First-principles data

At the rev-vdW-DF2 level, the reaction Ru(EtCp)(dmpd)* → Ru(CH3C(CH)CHC(CH2)CH3)(EtCp)* + H* on Ru(0001) precovered with 1.3 dmpd per nm² (1.59 nm² cell, dmpd: 2,4-dimethylpentadienyl) shows a TS C···H distance (bond cleavage) of 1.46 Å, a ν$_{imag}$ of the transition state (magnitude, slab frozen) of 754 cm^-1, a net atomic Bader charges summed over the adsorbate in the transition state of -0.44 e and an E$_{ZPE}$(TS) − E$_{ZPE}$(IS) of -0.24 eV. At the rev-vdW-DF2 level, the CH$_2$C* + O* → CHC* + OH* step on the (111) surface of Mo shows a TS C···H distance (bond cleavage) of 1.38 Å, a length of the forming H-O bond in the transition state of 1.34 Å, a ν$_{imag}$ of the transition state (magnitude, slab frozen) of 1394 cm^-1, a net atomic Bader charges summed over the adsorbate in the transition state of -2.23 e and an E$_{ZPE}$(TS) − E$_{ZPE}$(IS) of -0.15 eV.